Calculations on Ga in place of Si at the interface of CoSi2(111) on Si(111), type A (0.65×10¹⁴ per cm²) with DFT-r2SCAN (remark: an idealized interface; this method failed its lab check) yield a shift of the electron barrier (doped less clean) of 0.04 eV.

Calculations on interfacial Se occupying an Ge-or-Si site in the Ti$_{5}$Si$_{3}$(0001)/Si$_{0.5}$Ge$_{0.5}$(111) contact (1.88×10¹⁴ atoms/cm²) with DFT-HSE06 (remark: another sort of site lies lower; a lone dopant may differ; an idealized interface; the same calculation in r2SCAN failed its lab check) yield a shift of the electron barrier (doped less clean) of -0.04 eV.

Calculations on Si(111)/CoSi$_{2}$(111) heterointerface of type B with Ge atoms occupying Si sites (1.95×10¹⁴ atoms/cm²) with DFT-r2SCAN (remark: an idealized interface; this method failed its lab check) yield a shift of the electron barrier (doped less clean) of -0.02 eV.

With DFT-r2SCAN, we obtain for Te substituting for Si at the C54-TiSi$_{2}$(311)/Si(111) interface (1.3×10¹⁴ atoms/cm²) (remark: an idealized interface; this method failed its lab check) a shift of the electron barrier (doped less clean) of -0.14 eV.